Computed values

- cubic SrTiO$_3$ (Pm-3m) with Mo/(Mo+Ti) = 12.5% (2.1×10²¹ cm⁻³), periodic array of neutral dopants, at the undoped r2SCAN lattice, no spin-orbit coupling: HSE06 on r²SCAN geometries (remark: not checked against measurements; its carriers are neither clearly free nor bound) calculated mean energy of the lowest majority-spin impurity band in the gap above the valence band edge 2.35 eV, calculated lower band edge of the lowest impurity band in the majority-spin channel inside the gap, above the valence-band top 1.87 eV, calculated E$_{top}$ − E$_{VBM}$ of the lowest majority-spin in-gap impurity band 2.51 eV, occupancy of the lowest majority-spin impurity band in the band gap 100 %, molybdenum share of the lowest majority-spin impurity-derived band in the band gap 63 %, Mo-neighbor share of the lowest majority-spin in-gap impurity band 17 %
- 3C-SiC (F-43m) with O on 6.25% of the Si sites (3.0×10²¹ cm⁻³), periodic array of neutral dopants, at the undoped r2SCAN lattice, site symmetry mm2, no spin-orbit coupling: r2SCAN (remark: not checked against measurements) calculated mean energy of the lowest majority-spin impurity band in the gap above the valence band edge 0.04 eV, calculated lower band edge of the lowest impurity band in the majority-spin channel inside the gap, above the valence-band top -0.22 eV, calculated E$_{top}$ − E$_{VBM}$ of the lowest majority-spin in-gap impurity band 0.24 eV, occupancy of the lowest majority-spin impurity band in the band gap 100 %, oxygen share of the lowest majority-spin impurity-derived band in the band gap 15 %, O-neighbor share of the lowest majority-spin in-gap impurity band 40 %